DFT results

crystal	symmetry	system	method	remark	result
amorphous indium-zinc oxide (1:3 In:Zn)	-	O atom (neighbours Zn at 2.00 Å (which has 5 O), In at 2.03 Å (5 O), In at 2.05 Å (4 O); 2.31 Å from the defect) at an O vacancy (charge +2; the missing O was bonded to 2 In and 2 Zn; nearest metals In at 2.1 Å, Zn at 2.6 Å, Zn at 2.6 Å, In at 2.7 Å and Zn at 3.2 Å), 1 eV broadening, energy scale calibrated to ZnO's measured peak	r²SCAN with a full core hole	such values missed their lab check; a learned potential made the glass; includes a lasting rearrangement of the glass	O K-edge onset energy (σ = 0.25 Mb) 530.90 eV; centre of gravity of the oxygen K-edge X-ray absorption spectrum over 528–548 eV 538.43 eV; O K-edge XAS peak position (1st of 4 peaks) 532.6 eV; O K-edge NEXAFS peak energy (2nd peak out of 4) 535.3 eV; energy of the 3rd of 4 peaks in the O K-edge XAS spectrum 538.6 eV; position of the 4th of 4 absorption peaks at the O K edge 547.2 eV
amorphous InGaZnO4	-	O atom (bonded to 2 Ga and 1 Zn; to 1 Ga and 3 Zn without the defect; 2.66 Å from the defect) at interstitial H (charge -1; as H on metal; nearest metals Ga at 1.6 Å, Zn at 1.7 Å, In at 2.9 Å, Zn at 3.0 Å and Zn at 3.5 Å)	DFT-r2SCAN	not checked against measurements; a learned potential made the glass; usually not the lowest form at this charge; includes a lasting rearrangement of the glass; without the cell's charged background, about 0.2 eV higher per unit of positive charge; with the core hole its sign may differ	initial-state O 1s core-level shift (CLS) from the mean O binding energy in the defect-free film 0.61 eV; initial-state O 1s core-level shift (CLS) from the same atom's binding energy in the pristine structure 0.15 eV
V	Im-3m, #229	vacancy-trapped oxygen, O next to 5 V	DFT-r2SCAN	run without spin, though r2SCAN would give the crystal moments; rough, from a coarse k-mesh	Ω_rel -1.5 Å³
an adlayer of acac on Al/Co-terminated CoAl(110)	-	1.6 nm² cell, acac: acetylacetonate	r²SCAN+rVV10//rev-vdW-DF2	not checked against measurements; the slab's lower magnetic state isn't used	mean formation energy per adsorbate at 1.3 per nm², referenced to CH4(g), H2O(g) and H2(g) 3.83 eV; mean formation energy per adsorbate at 4.4 per nm², referenced to CH4(g), H2O(g) and H2(g) 5.07 eV
amorphous Al2O3 with 7.2×10¹⁴ OH/cm²	-	MoCl5 adsorbed on a full inhibitor layer of 1,2,4-triazole (bound by triazole + OH* → C2H2N3* + H2O; 2.7 per nm²), less one molecule per cell,, 1.11 nm² cell	r²SCAN+rVV10	not checked against measurements; includes a rearrangement of the surface; one patch of a glass that a learned potential made; the slab has a lower form	molecular ΔE_ads (negative for binding) -1.75 eV
Si27C18O45H54 model of organosilicate glass (SiCOH) with a methyl-to-silicon ratio of 2:3	-	reaction Si-CH3 + H2S → Si-SH + CH4 of one molecule with one Si-CH3 bond, at one 1.84 Å bond picked for a low transition state, with the attacked Si bonded to 3 O and 1 C, and the leaving C to 3 H and 1 Si at angles of 109°, 112° and 112° to the bond	rev-vdW-DF2 on r²SCAN+rVV10 geometries	the same calculation in r2SCAN+rVV10 missed its lab check on reaction energies; the glass is a bond-switching model	E(reacted glass) + E(gas-phase by-product) − E(pristine glass) − E(gas-phase reactant) -0.69 eV
isolated neutral Ni–Ta atom pair	-	lowest electronic state found, classical scattering by the repulsive part of the potential, by centre-of-mass energy	scalar-relativistic ωB97M-V	not checked against measurements	transport cross section at 100 eV 3.96 Å²; transport cross section at 300 eV 2.63 Å²; transport cross section at 1000 eV 1.55 Å²; transport cross section at 3000 eV 0.874 Å²
product complex of the gas-phase reaction Si(OCH3)3(CH2CH2CH3) + Si(OH)(NH2)3 → Si(NH2)3(OSi(OCH3)2(CH2CH2CH3)) + CH3OH	-	singlet; second reactant: a molecular model of a silanol on nitride; surface modeled: silicon nitride	ωB97M-V//ωB97X-D3(BJ)	not checked against measurements	H − H(separated reactants) at 298 K -60.3 kJ mol⁻¹
dissociative attachment of a free electron to ZrCl(OH)2 (gas phase, products Zr(OH)2⁻ and Cl)	-	-	r²SCAN-D4//ωB97X-D3(BJ)	not checked against measurements	thermodynamic threshold energy at 0 K 5.05 eV
isolated neutral Cr–Ag atom pair	-	lowest electronic state found, relative to the separate atoms	scalar-relativistic ωB97M-V	not checked against measurements	interaction energy ΔE_int at 2 Å 0.630 eV; interaction energy ΔE_int at 2.2 Å -0.709 eV; interaction energy ΔE_int at 2.4 Å -1.229 eV
thermal ALD of Mo on Mo(110) from MoOCl4, then AlH3(N(CH3)3)	-	doses: 10 Pa for 2 s then 100 Pa for 10 s, with 5 s purges	a mean-field microkinetic model on RPBE//rev-vdW-DF2 (worse than guessing on published processes)	this model missed its lab check; saturation is unsure, as dense layers rebuild the surface; the cycles deposit an excess of the co-reactant's metal, off the film's composition; the co-reactant alone keeps depositing its own metal	net Mo atom uptake per ALD cycle at 200 °C 16 atoms/nm²
amorphous In-Ga-Zn-O (In:Ga:Zn = 1:1:4)	-	O atom (bonded to 2 In and 1 Zn; 3.51 Å from the defect) at an O vacancy (charge 0; the missing O was bonded to 1 In, 1 Ga and 1 Zn; nearest metals In at 1.1 Å, Zn at 1.8 Å, Ga at 2.9 Å, Zn at 3.1 Å and Zn at 3.3 Å)	LAK on r²SCAN geometries	such values missed their lab check; a learned potential made the glass	oxygen-17 quadrupolar coupling C_Q 5.15 MHz
clean MgO(100)	-	surface Mg atom (bonded to 5 O, and to O of the adsorbate; 0.1 Å above the adsorbate-free surface's top heavy atom; one of 2 alike) beside reacted HCOOH (split into CHO2 (on Mg) and H (on O)), coverage 0.71 per nm²	r²SCAN ΔSCF on r²SCAN+rVV10 geometries	its calibration, in a metal, may not carry over; other products may be lower	E_B(Mg 2p3/2) (adsorbate-free surface E_vac = 0, calibrated to one experimental line) 53.84 eV
gas-phase reaction HfCpCl3 + Si(OH)3(Si(OH)3) → Hf(Si(OH)3)CpCl2 + SiCl(OH)3	-	second reactant: a molecular model of an oxygen vacancy, which is an Si-Si bond; surface modeled: silica	transition-state theory with Eckart tunneling on PW6B95-D3(BJ)//ωB97X-D3(BJ)	not checked against measurements; another of the model's groups binds in the highest saddle, which may lie too low; a far lower saddle may exist	log10 of the high-pressure-limit rate constant (cm³ molecule⁻¹ s⁻¹) at 100 °C -23.8; log10 of the high-pressure-limit rate constant (cm³ molecule⁻¹ s⁻¹) at 200 °C -22.8; log10 of the high-pressure-limit rate constant (cm³ molecule⁻¹ s⁻¹) at 300 °C -22.1; log10 of the high-pressure-limit rate constant (cm³ molecule⁻¹ s⁻¹) at 400 °C -21.6
polar orthorhombic (Pca21) Hf0.5Zr0.5O2 with Ni on 9.38% of the cation sites and compensating vacancies on 4.69% of the O sites	-	stress-free, one quasi-random Zr15Hf14Ni3O61 cell	DFT-PBEsol	the gap is narrow, which makes responses unsure	⟨ε^S⟩, static relative permittivity 23.9; static dielectric constant for E ∥ a (long axis), clamped cell 20.6; ε_22^S (static) 25.3; κ along the polar axis c (static, fixed strain) 25.8
A15 Mo3Si	Pm-3n	-	r²SCAN + Boltzmann transport	this method missed its lab check	phonon contribution to the electrical resistivity at 295 K 13.0 μΩ-cm; phonon contribution to the electrical resistivity at 373 K 17.0 μΩ-cm; phonon contribution to the electrical resistivity at 673 K 32.0 μΩ-cm